Calculated properties

gaseous GaH3(OMe2)⁻, doublet, in loosely held pieces, anion of: (dimethyl ether)trihydridogallium by ωB97X-D3(BJ) (remark: the ion is at best metastable) => vibrational zero-point energy 2.669 eV
aqueous equilibrium [WO3(OH)]⁻ + C2H4O2 + H2O ⇌ [WO2(C2H3O2)(OH)2(H2O)]⁻, ligand, in any protonation state: acetate by ωB97M-V/C-PCM//B3LYP-D4 with no outer waters (remark: not checked against measurements, and ωB97M-V/SMD's mean absolute error on binding constants is 8.1 log units) => base-10 logarithm of the equilibrium constant at 25 °C 2.2
β-Si3N4, interstitial H (H_{i}), charge +1, no free-carrier scattering, 1e20 defects/cm³ by r2SCAN + T-matrix and Boltzmann transport (remark: this method missed its lab check on dopants that give free carriers; the defect's scattering is probably a little low; this method makes the pure crystal's conductivity far too high) => defect contribution to the mean phonon scattering rate at 2 THz 0.070 ns⁻¹, defect contribution to the mean phonon scattering rate at 3 THz 0.44 ns⁻¹, defect contribution to the mean phonon scattering rate at 4 THz 1.4 ns⁻¹, defect contribution to the mean phonon scattering rate at 6 THz 9.4 ns⁻¹, defect contribution to the mean phonon scattering rate at 8 THz 15 ns⁻¹, defect contribution to the mean phonon scattering rate at 12 THz 36 ns⁻¹
CH2NH_ads → CHNH_ads + H_ads step on the Ru/Si-terminated surface of CsCl-type RuSi(110) by rev-vdW-DF2 (remark: this method missed its lab check) => activation barrier relative to the adsorbed reactant 0.66 eV, transition-state energy referenced to the vapor-phase reactant -0.60 eV
4H-SiC (space group P63mc), B on C's site, 4H polytype, charge 0, spin 1/2, on the quasi-cubic site of C, about C1 symmetry, nucleus: Si with 3 C at 1.87 to 1.90 Å and 1 B at 1.99 Å, 1.99 Å from the atom with the most spin by DD-PBE0 on HSE06 geometries (remark: the isotropic part lacks core polarization) => isotropic part of the ²⁹Si hyperfine tensor -22.9 MHz, b(²⁹Si) (A∥ = a + 2b) -18.2 MHz
Cu (space group Fm-3m), Te on Cu's site by r2SCAN + defect scattering theory => residual resistivity per atomic percent in the dilute limit 7.30 μΩ cm per at.%
gaseous SeHEt, name: ethylhydridoselenium by ωB97M-V//ωB97X-D3(BJ) (remark: not checked against measurements; the ion is at best metastable) => adiabatic electron affinity (optimised anion fragmented but still loosely held together) -0.34 eV, vertical detachment energy of the anion (weakly bound fragments) 2.22 eV
a-HfO2 (6.7 OH/nm²), dichlorobis(cyclopentadienyl)hafnium adsorbed on a full inhibitor layer of acetylacetone (enol) (bound by Hacac + OH* → C5H7O2* + H2O; 3.3 per nm²), less one molecule per cell,, 1.19 nm² cell, gas at 10 Pa by transition-state theory on optB88-vdW//r2SCAN+rVV10 (remark: not checked against measurements; one patch of a glass that a learned potential made; with estimated vibrations) => log10 of the equilibrium fractional coverage by the intact molecule at 250 °C, ignoring reactions -6.5
a Si vacancy near the interface of pseudomorphic Si0.5Ge0.5 on Si(001), 0.7 Å into the Si from interface 1, at a site bonded to 1 Ge + 3 Si, Fermi level at the VBM of Si0.5Ge0.5, against Si by HISS (remark: one site in one model; a nearby site is lower; a lower state of another sort isn't counted; not checked against measurements) => E^f (q = 0) 4.47 eV
a-InGaZnO4 (low density, 5.24 g/cc), In atom (neighbours O at 2.12, 2.13, 2.20, 2.22, 2.24 and 2.40 Å; nearest metal Zn at 3.06 Å; 4.86 Å from the defect) at an O vacancy (charge +1; the missing O was bonded to 2 In and 1 Zn; nearest metals In at 2.0 Å, In at 2.0 Å, Zn at 2.2 Å, Zn at 3.1 Å and Ga at 3.1 Å) by LAK on r2SCAN geometries (remark: not checked against measurements; a learned potential made the glass; the isotropic part lacks core polarization; this form is never the stable one in HSE06) => ¹¹⁵In isotropic hyperfine coupling constant 91.0 MHz, weakest principal hyperfine coupling to the indium-115 nucleus 89.0 MHz, principal ¹¹⁵In hyperfine coupling constant of intermediate magnitude 89.0 MHz, ¹¹⁵In hyperfine coupling tensor principal component (largest in magnitude) 94.0 MHz
gas-phase dissociative ionization e⁻ + InH2(NMe2) → InH2⁺ + NMe2 + 2 e⁻ by B2GP-PLYP-D3(BJ)//ωB97X-D3(BJ) (remark: not checked against measurements) => thermochemical onset at 0 K 9.43 eV
wurtzite GaN co-doped with Be (25% of cation sites) and Hf (25% of cation sites), stress-free, one quasi-random Ga24Be12Hf12N48 cell, single domain by r2SCAN+rVV10 (remark: not checked against measurements) => piezoelectric stress coefficient e33 1.78 C/m², piezoelectric stress coefficient e31 -0.33 C/m², piezoelectric stress coefficient e15 -0.09 C/m², piezoelectric stress constant e31,f of a clamped thin film -1.15 C/m²